crystal & symmetry & theory & remark & formation energy from the elements [eV per atom] \\
\hline
monoclinic Hf1 S6 Ti1 Zr1 & Cm, #8 & optB88-vdW & - & -1.77 \\
ZrTaC & No. 160 & PBEsol & - & -0.59 \\
ordered K$_{1.5}$Na$_{0.5}$N$_2$Cl & No. 8 & LDA & - & -1.04 \\
Sr$_2$CaZn$_3$ & No. 123 & SevenNet-0 (machine-learned potential) & - & -0.21 \\
PbCl$_3$ & No. 225 & r2SCAN & - & -0.93 \\
ordered GeS$_{0.5}$TeSe$_{0.5}$ & No. 8 & LDA & doubtful: it includes the strain energy of another functional's geometry & -0.03 \\
Sc$_4$La$_3$GaO$_{12}$ & No. 2 & HSE06 & doubtful: it includes the strain energy of another functional's geometry & -3.27 \\
ordered LiNaSe$_{0.5}$Te$_{0.5}$ & No. 99 & LDA & - & -0.96 \\